{"formula": "AgInMg2Se4(110) surface", "sg": "Pmn2_1, No. 31", "xc": "r²SCAN", "ionization potential [eV]": 5.98}
{"formula": "IrO6Sr2Ta(11-1) surface", "sg": "C2/m, No. 12", "xc": "r²SCAN", "ionization potential [eV]": 2.76}
{"formula": "Ag5Ba2LaSe6(31-1) surface", "sg": "C2/m, No. 12", "xc": "r2SCAN+rVV10", "ionization potential [eV]": 4.78}
{"formula": "full-Heusler Na2SbTl(111) surface", "xc": "r2SCAN+rVV10", "ionization potential [eV]": 3.40}
{"formula": "HgO4W(111) surface", "sg": "C2/c, No. 15", "xc": "r²SCAN", "ionization potential [eV]": 7.71}
{"formula": "pyrochlore Gd2O7Ti2(110) surface", "xc": "r²SCAN", "ionization potential [eV]": 5.85}
{"formula": "SbSeTe(20-1) surface", "sg": "C2/m, No. 12", "xc": "r2SCAN+D4", "ionization potential [eV]": 4.61}
{"formula": "GeLi2O4Zn(010) surface", "sg": "Pc, No. 7", "xc": "r2SCAN+rVV10", "ionization potential [eV]": 6.47}
{"formula": "Hf7O16Sr2(11-23) surface", "sg": "R-3, No. 148", "xc": "r²SCAN", "ionization potential [eV]": 6.57}
{"formula": "CuFeO5P(001) surface", "sg": "Pnma, No. 62", "xc": "r2SCAN+U", "ionization potential [eV]": 7.04}
{"formula": "CaGeO5Zr(110) surface", "sg": "P-1, No. 2", "xc": "r²SCAN", "ionization potential [eV]": 6.77}
{"formula": "BO6Sc3(021) surface", "sg": "Pnma, No. 62", "xc": "r²SCAN", "ionization potential [eV]": 7.08}